Calculated properties

We ran DFT (PBEsol) on NiZr<sub>4</sub>Si in I422 and found that its ρλ figure of merit for basal-plane transport is 16.13 10⁻¹⁶ Ω m², its out-of-plane (c-axis) ρλ product is 11.07 10⁻¹⁶ Ω m², its Hill-averaged Poisson ratio is 0.406, its v<sub>L</sub> (polycrystal) is 4.770 km s⁻¹, its shear sound speed (polycrystalline) is 1.898 km s⁻¹ and its Θ<sub>D</sub> (elastic) is 243.2 K. We ran DFT (PBEsol) on IrLaGe in P-6m2 and found that its ρλ figure of merit for basal-plane transport is 14.33 10⁻¹⁶ Ω m² and its out-of-plane (c-axis) ρλ product is 11.36 10⁻¹⁶ Ω m². We ran DFT (PBEsol) on CuLaMg in P4/nmm and found that its ρλ figure of merit for basal-plane transport is 11.69 10⁻¹⁶ Ω m², its out-of-plane (c-axis) ρλ product is 34.60 10⁻¹⁶ Ω m² and its Hill-averaged Poisson ratio is 0.373. We ran r2SCAN meta-GGA on InHf<sub>2</sub>S in R3m (on the lattice of Ti2InS) and found that its ρλ figure of merit for basal-plane transport is 12.17 10⁻¹⁶ Ω m² and its out-of-plane (c-axis) ρλ product is 45.81 10⁻¹⁶ Ω m². When ordered Pd<sub>2</sub>Ge<sub>0.5</sub>Si<sub>0.5</sub> in P4mm is calculated with DFT (PBEsol), the ρλ figure of merit for basal-plane transport is 29.34 10⁻¹⁶ Ω m², the out-of-plane (c-axis) ρλ product is 40.93 10⁻¹⁶ Ω m², the Hill-averaged Poisson ratio is 0.371, the v<sub>L</sub> (polycrystal) is 4.998 km s⁻¹, the shear sound speed (polycrystalline) is 2.262 km s⁻¹ and the Θ<sub>D</sub> (elastic) is 309.7 K. When Zr2MoRh in P4/mmm, #123 (lattice fixed to that of Zr2MoAg) is calculated with r2SCAN meta-GGA, the ρλ figure of merit for basal-plane transport is 11.87 10⁻¹⁶ Ω m² and the out-of-plane (c-axis) ρλ product is 14.02 10⁻¹⁶ Ω m². We ran DFT (PBEsol) on LaRh2AsP in I4mm and found that its ρλ figure of merit for basal-plane transport is 12.50 10⁻¹⁶ Ω m², its out-of-plane (c-axis) ρλ product is 10.77 10⁻¹⁶ Ω m², its Hill-averaged Poisson ratio is 0.327, its v<sub>L</sub> (polycrystal) is 4.496 km s⁻¹, its shear sound speed (polycrystalline) is 2.279 km s⁻¹ and its Θ<sub>D</sub> (elastic) is 292.0 K. We ran r2SCAN meta-GGA on TiAu2Zn in I4/mmm (on the lattice of TiPd2Zn) and found that its ρλ figure of merit for basal-plane transport is 12.16 10⁻¹⁶ Ω m² and its out-of-plane (c-axis) ρλ product is 13.09 10⁻¹⁶ Ω m². We ran SOGGA on PtAg in P4/nmm and found that its ρλ figure of merit for basal-plane transport is 6.381 10⁻¹⁶ Ω m² and its out-of-plane (c-axis) ρλ product is 16.73 10⁻¹⁶ Ω m². When CuAuSrSi<sub>2</sub> in I-4m2 is calculated with DFT (PBEsol), the ρλ figure of merit for basal-plane transport is 15.26 10⁻¹⁶ Ω m², the out-of-plane (c-axis) ρλ product is 10.97 10⁻¹⁶ Ω m², the Hill-averaged Poisson ratio is 0.268, the v<sub>L</sub> (polycrystal) is 4.782 km s⁻¹, the shear sound speed (polycrystalline) is 2.693 km s⁻¹ and the Θ<sub>D</sub> (elastic) is 339.6 K. When Ag<sub>5</sub>Hf in P-62m is calculated with DFT (PBEsol), the ρλ figure of merit for basal-plane transport is 11.89 10⁻¹⁶ Ω m², the out-of-plane (c-axis) ρλ product is 10.29 10⁻¹⁶ Ω m², the Hill-averaged Poisson ratio is 0.348, the v<sub>L</sub> (polycrystal) is 4.013 km s⁻¹, the shear sound speed (polycrystalline) is 1.939 km s⁻¹ and the Θ<sub>D</sub> (elastic) is 251.2 K. We ran r2SCAN meta-GGA on CuCo<sub>2</sub>Ta in P4/mmm and found that its ρλ figure of merit for basal-plane transport is 31.48 10⁻¹⁶ Ω m² and its out-of-plane (c-axis) ρλ product is 38.30 10⁻¹⁶ Ω m². When AlHfPd2 in P4/mmm is calculated with r2SCAN meta-GGA, the ρλ figure of merit for basal-plane transport is 6.546 10⁻¹⁶ Ω m² and the out-of-plane (c-axis) ρλ product is 15.09 10⁻¹⁶ Ω m². We ran r2SCAN meta-GGA on CuNi<sub>2</sub>W in P4/mmm and found that its ρλ figure of merit for basal-plane transport is 8.507 10⁻¹⁶ Ω m² and its out-of-plane (c-axis) ρλ product is 10.25 10⁻¹⁶ Ω m². When CuAgYLa in P4mm is calculated with r2SCAN meta-GGA, the ρλ figure of merit for basal-plane transport is 11.17 10⁻¹⁶ Ω m² and the out-of-plane (c-axis) ρλ product is 17.57 10⁻¹⁶ Ω m². When rock-salt LaO in Fm-3m (-3% biaxial strain in the (001) plane) is calculated with r2SCAN meta-GGA, the ρλ figure of merit for basal-plane transport is 8.363 10⁻¹⁶ Ω m², the out-of-plane (c-axis) ρλ product is 8.717 10⁻¹⁶ Ω m², the elastic strain energy is 31.85 meV atom⁻¹ and the half-trace of the in-plane stress tensor (compression negative) is -10.86 GPa. We ran DFT-LDA on In in I4/mmm and found that its ρλ figure of merit for basal-plane transport is 7.744 10⁻¹⁶ Ω m² and its out-of-plane (c-axis) ρλ product is 7.279 10⁻¹⁶ Ω m². When GaTi<sub>2</sub> in I4/mmm is calculated with r2SCAN meta-GGA, the ρλ figure of merit for basal-plane transport is 10.79 10⁻¹⁶ Ω m² and the out-of-plane (c-axis) ρλ product is 72.16 10⁻¹⁶ Ω m². We ran r2SCAN meta-GGA on CdPt<sub>2</sub> in P-3m1 (on the lattice of Pt2Ag) and found that its ρλ figure of merit for basal-plane transport is 6.671 10⁻¹⁶ Ω m² and its out-of-plane (c-axis) ρλ product is 18.34 10⁻¹⁶ Ω m². When InIr<sub>2</sub>Hf in I4/mmm is calculated with r2SCAN meta-GGA, the ρλ figure of merit for basal-plane transport is 73.31 10⁻¹⁶ Ω m² and the out-of-plane (c-axis) ρλ product is 6.245 10⁻¹⁶ Ω m². We ran r2SCAN meta-GGA on Zr2GaC in R3m and found that its ρλ figure of merit for basal-plane transport is 14.17 10⁻¹⁶ Ω m² and its out-of-plane (c-axis) ρλ product is 73.22 10⁻¹⁶ Ω m². We ran DFT (PBEsol) on NiCuSrP<sub>2</sub> in I-4m2 and found that its ρλ figure of merit for basal-plane transport is 17.30 10⁻¹⁶ Ω m², its out-of-plane (c-axis) ρλ product is 16.98 10⁻¹⁶ Ω m², its Hill-averaged Poisson ratio is 0.220, its v<sub>L</sub> (polycrystal) is 5.908 km s⁻¹, its shear sound speed (polycrystalline) is 3.539 km s⁻¹ and its Θ<sub>D</sub> (elastic) is 469.0 K. When InPd<sub>2</sub>Au in P4/mmm is calculated with r2SCAN meta-GGA, the ρλ figure of merit for basal-plane transport is 28.56 10⁻¹⁶ Ω m² and the out-of-plane (c-axis) ρλ product is 18.70 10⁻¹⁶ Ω m². We ran DFT (PBEsol) on AlTa<sub>4</sub>Ge in I422 and found that its ρλ figure of merit for basal-plane transport is 21.33 10⁻¹⁶ Ω m², its out-of-plane (c-axis) ρλ product is 8.740 10⁻¹⁶ Ω m², its Hill-averaged Poisson ratio is 0.267, its v<sub>L</sub> (polycrystal) is 5.075 km s⁻¹, its shear sound speed (polycrystalline) is 2.863 km s⁻¹ and its Θ<sub>D</sub> (elastic) is 371.7 K. We ran DFT (PBEsol) on Al<sub>3</sub>CuSc<sub>2</sub> in P-6m2 and found that its ρλ figure of merit for basal-plane transport is 14.71 10⁻¹⁶ Ω m², its out-of-plane (c-axis) ρλ product is 11.13 10⁻¹⁶ Ω m², its Hill-averaged Poisson ratio is 0.216, its v<sub>L</sub> (polycrystal) is 6.865 km s⁻¹, its shear sound speed (polycrystalline) is 4.133 km s⁻¹ and its Θ<sub>D</sub> (elastic) is 527.4 K. When AgPt<sub>2</sub>Ti in I4/mmm is calculated with r2SCAN meta-GGA, the ρλ figure of merit for basal-plane transport is 17.38 10⁻¹⁶ Ω m² and the out-of-plane (c-axis) ρλ product is 9.017 10⁻¹⁶ Ω m². When MgCuZn2 in I-4m2 (on the lattice of MgAgZn2) is calculated with DFT (PBEsol), the ρλ figure of merit for basal-plane transport is 9.820 10⁻¹⁶ Ω m² and the out-of-plane (c-axis) ρλ product is 10.38 10⁻¹⁶ Ω m². We ran DFT (PBEsol) on Au<sub>2</sub>Mg<sub>2</sub>Ca in I4/mmm and found that its ρλ figure of merit for basal-plane transport is 12.32 10⁻¹⁶ Ω m², its out-of-plane (c-axis) ρλ product is 11.35 10⁻¹⁶ Ω m², its Hill-averaged Poisson ratio is 0.361, its v<sub>L</sub> (polycrystal) is 3.451 km s⁻¹, its shear sound speed (polycrystalline) is 1.608 km s⁻¹ and its Θ<sub>D</sub> (elastic) is 192.7 K. We ran r2SCAN meta-GGA on TaLaAs<sub>2</sub> in R-3m (on the lattice of LaHfAs2) and found that its ρλ figure of merit for basal-plane transport is 22.21 10⁻¹⁶ Ω m² and its out-of-plane (c-axis) ρλ product is 33.94 10⁻¹⁶ Ω m². When SrLa2 in I4/mmm is calculated with r2SCAN meta-GGA, the ρλ figure of merit for basal-plane transport is 16.20 10⁻¹⁶ Ω m² and the out-of-plane (c-axis) ρλ product is 36.48 10⁻¹⁶ Ω m². When PdBaAs in P-6m2 is calculated with DFT (PBEsol), the ρλ figure of merit for basal-plane transport is 12.23 10⁻¹⁶ Ω m² and the out-of-plane (c-axis) ρλ product is 79.90 10⁻¹⁶ Ω m². When hcp Cd is calculated with optB86b-vdW, the ρλ figure of merit for basal-plane transport is 12.64 10⁻¹⁶ Ω m² and the out-of-plane (c-axis) ρλ product is 11.85 10⁻¹⁶ Ω m².